When tetragonal Ir<sub>2</sub>CoZn(110) surface in #99 (7.6 Å film) is calculated with BEEF-vdW, the work function is 5.21 eV.
We ran PBEsol on tetragonal FeCoGa(100) surface in #107 (5.7 Å film) and found that its work function is 4.52 eV.
We ran r2SCAN on rhombohedral PtNi<sub>3</sub>(11-20) surface in #166 (5.2 Å film) (remark: doubtful: the cell isn't fully relaxed) and found that its work function is 4.62 eV.
When trigonal In<sub>2</sub>AlPAs<sub>2</sub>(10-10) surface in #164 (10.0 Å film) is calculated with PBEsol, the work function is 4.41 eV.
We ran optB88-vdW on tetragonal MgPt<sub>2</sub>Al(110) surface in #123 (8.2 Å film) and found that its work function is 4.36 eV.
We ran PBEsol+D3(BJ) on tetragonal SrAgGe<sub>3</sub>(100) surface in #107 (4.5 Å film) and found that its work function is 4.16 eV.
We ran HSE06 on the (11-20) surface of Sc4InBiN2 in P-6m2 (6.6 Å film) and found that its work function is 3.39 eV.
We ran HISS+SOC on tetragonal HfTiMoNi(110) surface in #99 (9.0 Å film) and found that its work function is 4.07 eV.
We ran r²SCAN+rVV10 on the (010) surface of Sr5Ca in Pmmn (18.7 Å film) and found that its work function is 2.60 eV.
When β-dichromium nitride(10-10) surface (12.3 Å film) is calculated with HSE06, the work function is 4.32 eV. In experiments on Cr2N (P-31m), the work function is 3.45 eV (film, ion-plasma coating, glow-discharge cleaned, contact potential difference).
When the (100) surface of LaHf2Ir2 in I4/mmm (4.5 Å film) is calculated with vdW-DF, the work function is 2.94 eV.
We ran MGGAC on trigonal In<sub>3</sub>Sb<sub>2</sub>(10-10) surface in #164 (8.5 Å film) (remark: doubtful) and found that its work function is 4.54 eV.
When a neutral Hf vacancy (V<sub>Hf</sub>) (8-fold site) in a sheet of Hf<sub>3</sub>Se<sub>2</sub> (20-atom cell) is calculated with r2SCAN (remark: doubtful), the work function is 4.28 eV.
When tetragonal AgCu<sub>3</sub>(110) surface in #123 (5.7 Å film) is calculated with BEEF-vdW, the work function is 4.68 eV.
When tetragonal Ni<sub>7</sub>Ge<sub>2</sub>Si(100) surface in #139 (5.4 Å film) is calculated with r2SCAN, the work function is 4.62 eV.
When a (010) slab of Y<sub>2</sub>PtGa<sub>2</sub> (about 8 Å thick (on the ordered crystal's own axes), with Al for the outermost Ga) is calculated with PBEsol, the work function is 3.81 eV.
We ran vdW-DF2 on a (100) slab of Hf<sub>2</sub>IrSi<sub>2</sub> (about 8 Å thick (on the ordered crystal's own axes)) and found that its work function is 4.69 eV.
When a (110) slab of SrCa<sub>4</sub>Mg (about 8 Å thick (on the ordered crystal's own axes), with La for the outermost Ca) is calculated with rMS-RPBEl, the work function is 2.65 eV.
We ran PBEsol on cubic YPd<sub>2</sub>Sn(110) surface in #225 (7.1 Å film) and found that its work function is 3.66 eV.
We ran HISS on cubic MnFeNiGa(110) surface in #216 (4.0 Å film) (remark: doubtful) and found that its work function is 4.10 eV.
We ran HSE06 on rhombohedral CoPdNi<sub>2</sub>(11-20) surface in #160 (5.1 Å film) (remark: doubtful: the run may have ended in a false, metastable or unconverged electronic or spin state) and found that its work function is 4.30 eV.
We ran HSE06 on a (100) slab of Zr<sub>2</sub>PdNi<sub>2</sub> (about 10 Å thick (on the ordered crystal's own axes), with Au for the outermost Ni) and found that its work function is 3.67 eV.
We ran PBEsol on trigonal Hf<sub>3</sub>NbC<sub>2</sub>Si<sub>2</sub>(11-20) surface in #156 (4.8 Å film) and found that its work function is 3.39 eV.
When the (110) surface of Y5Bi4Se in I4/m (6.9 Å film) is calculated with LDA, the work function is 3.79 eV.
We ran HSEsol on cubic Ni<sub>2</sub>As(111) surface in #225 (9.3 Å film) and found that its work function is 4.96 eV.
When the (101) surface of Sc3Ru2Co in P4/mmm (11.9 Å film) is calculated with vdW-DF3-opt1, the work function is 3.70 eV.
We ran r2SCAN on orthorhombic TaPt<sub>2</sub>Si<sub>3</sub>(110) surface in #26 (10.0 Å film) and found that its work function is 4.90 eV.
We ran TASK on rhombohedral LaY<sub>4</sub>(10-11) surface in #166 (9.2 Å film) and found that its work function is 2.68 eV.
When tetragonal Ti<sub>5</sub>WZn<sub>2</sub>(100) surface in #139 (4.5 Å film) is calculated with HSE06, the work function is 4.31 eV.
We ran HSE06 on tetragonal La<sub>3</sub>RhSe<sub>2</sub>(100) surface in #139 (8.5 Å film) and found that its work function is 2.75 eV.
We ran HSE06 on tetragonal Ti<sub>2</sub>WCu(110) surface in #123 (4.5 Å film) and found that its work function is 4.16 eV.
We ran rMS-RPBEl on tetragonal Hf<sub>4</sub>MoPd(110) surface in #123 (9.4 Å film) and found that its work function is 4.09 eV.